{"formula": "Hf", "sg": "P63/mmc", "case": "interstitial Cl, under 1 bar each of HCl and H2, if no compound forms", "xc": "RPBE on rescaled r2SCAN geometries", "remark": "not checked against measurements", "log10 of the solubility in Cl atoms per host atom (100 °C)": -17.1, "log10 of the solubility in Cl atoms per host atom (400 °C)": -11.9, "log10 of the solubility in Cl atoms per host atom (800 °C)": -9.4}
{"formula": "RhSi", "sg": "Pnma", "case": "chlorine interstitial defect (Cl_i), Cl takes a site of Si and pushes that atom out, under 1 bar of Cl2, if no compound forms", "xc": "RPBE on rescaled r2SCAN geometries", "remark": "not checked against measurements", "log10 of the solubility in Cl atoms per host atom (100 °C)": -74.3, "log10 of the solubility in Cl atoms per host atom (400 °C)": -43.3, "log10 of the solubility in Cl atoms per host atom (800 °C)": -28.9}